{"compound": "Al₂B₃N₄P", "space_group": "Cm, no. 8", "system": "at 6 GPa", "method": "rev-vdW-DF2", "calculated direct band gap [eV]": 0.732}
{"compound": "RbCs₂F₃", "space_group": "I4/mmm, no. 139", "system": "+1.2% biaxial strain in the (110) plane", "method": "PBE", "calculated direct band gap [eV]": 5.284}
{"compound": "Ga₄NPAs₂", "space_group": "I-4, no. 82", "method": "HSE06@PBE", "calculated direct band gap [eV]": 1.182}
{"compound": "ordered Hf₀.₅Zr₀.₅O₂", "space_group": "Pmn2₁, no. 31", "system": "at 20 GPa", "method": "r2SCAN", "calculated direct band gap [eV]": 4.861}
{"compound": "ordered Sc₀.₅Al₀.₅N", "space_group": "C2/m, no. 12", "system": "+1.6% biaxial strain in the (010) plane", "method": "GW (G₀W₀@PBE)", "calculated direct band gap [eV]": 2.823}
{"compound": "GeBi₂STe₃", "system": "isolated sheet", "method": "LAK", "calculated direct band gap [eV]": 0.780}
{"compound": "ordered W₀.₅Mo₀.₅O₃", "space_group": "Pm, no. 6", "system": "+1.2% uniaxial strain along [010]", "method": "rVV10", "calculated direct band gap [eV]": 2.255}
{"compound": "tetragonal PbTiO3", "space_group": "P4mm", "system": "+2.4% biaxial strain in the (001) plane, other dimensions held", "method": "HSEsol", "calculated direct band gap [eV]": 3.416}
{"compound": "SnPbTl₂ICl₅", "space_group": "Pmmm, no. 47", "method": "HSE06", "calculated direct band gap [eV]": 1.746}
{"compound": "YAlGa2N4", "space_group": "I-4", "system": "+1.6% uniaxial strain along [001], other dimensions held", "method": "optB88-vdW", "calculated direct band gap [eV]": 2.437}
{"compound": "ordered In₀.₅Al₀.₅Sb", "space_group": "Cm, no. 8", "system": "+1.5% biaxial strain in the (010) plane, other dimensions held", "method": "HSE06@PBE", "calculated direct band gap [eV]": 0.882}
{"compound": "SrNaP", "space_group": "P-62m, no. 189", "system": "-0.5% biaxial strain in the (0001) plane", "method": "PBE", "calculated direct band gap [eV]": 1.280}
{"compound": "AlGa₅P₃As₃", "space_group": "Pmm2, no. 25", "method": "HSE06@PBE", "calculated direct band gap [eV]": 2.084}
{"compound": "Sn₂ZnO₃", "system": "isolated sheet", "method": "HSE06", "calculated direct band gap [eV]": 3.108}
{"compound": "Sn₃HfO₈", "space_group": "C222, no. 21", "system": "-1.5% biaxial strain in the (001) plane", "method": "rev-vdW-DF2", "calculated direct band gap [eV]": 2.569}
{"compound": "WZ AlAs", "lab value": "AlAs (cubic, F-43m): smallest direct gap = 2.95 eV", "method": "HSE03", "calculated direct band gap [eV]": 2.256}
{"compound": "schuetteite (Hg₃SO₆)", "space_group": "P3₁21, no. 152", "system": "+1.2% biaxial strain in the (0001) plane", "method": "HSE06@PBE", "calculated direct band gap [eV]": 2.030}
{"compound": "ordered In₀.₂₅Al₀.₇₅N", "space_group": "Cm, no. 8", "system": "+3% uniaxial strain along [010]", "method": "LAK", "calculated direct band gap [eV]": 3.211}
{"compound": "ordered Sn₀.₅Si₀.₅O₂", "space_group": "Cmmm, no. 65", "method": "GW (G₀W₀@PBE)", "calculated direct band gap [eV]": 4.064}
{"compound": "ordered Sn₀.₇₅Ge₀.₇₅Si₁.₅N₄", "space_group": "P1, no. 1", "system": "-0.75% biaxial strain in the (010) plane", "method": "HSE06@PBE", "calculated direct band gap [eV]": 4.147}
{"compound": "Cu₂Na₂TeO₆", "space_group": "C2/m, no. 12", "system": "+1.5% uniaxial strain along [001]", "method": "r2SCAN", "calculated direct band gap [eV]": 1.757}
{"compound": "PtHfSi", "space_group": "F-43m, no. 216", "method": "PBE0@PBE", "calculated direct band gap [eV]": 3.334}
{"compound": "VAgS₃", "space_group": "R3c, no. 161", "system": "on the lattice of AgNbS3", "method": "r2SCAN", "calculated direct band gap [eV]": 0.435}
{"compound": "cubic BaTiO3", "space_group": "Pm-3m", "lab value": "band gap = 3.41 eV (thermal gap from high-temperature equilibrium conductivity (above 600 C), conductivity minimum vs PO2)", "method": "HSE03", "calculated direct band gap [eV]": 3.089}
{"compound": "ZrSiC₂", "space_group": "R3m, no. 160", "system": "+3.6% biaxial strain in the (0001) plane, other dimensions held", "method": "GLLB-SC", "calculated direct band gap [eV]": 2.281}
{"compound": "InSbSeTe₂", "system": "isolated sheet, +1% biaxial strain in its plane", "method": "LAK", "calculated direct band gap [eV]": 1.067}
{"compound": "19H-SiC", "system": "+3% uniaxial strain along [0001]", "lab value": "unstrained SiC (3C, F-43m): smallest direct gap = 6.0 eV (298 K)", "method": "HSE06@PBE", "calculated direct band gap [eV]": 4.115}
{"compound": "ScYBN₃", "space_group": "P3m1, no. 156", "method": "r2SCAN", "calculated direct band gap [eV]": 1.621}
{"compound": "HfNiSi", "space_group": "F-43m", "system": "at 16 GPa", "method": "PBE", "calculated direct band gap [eV]": 1.099}
{"compound": "Bi₂Se₃", "system": "isolated sheet", "method": "HSE06@PBE", "calculated direct band gap [eV]": 1.744}
{"compound": "SnGeS2", "space_group": "Pmn21", "method": "LDA", "calculated direct band gap [eV]": 1.073}
{"compound": "InS", "system": "isolated sheet", "method": "PBE", "calculated direct band gap [eV]": 1.758}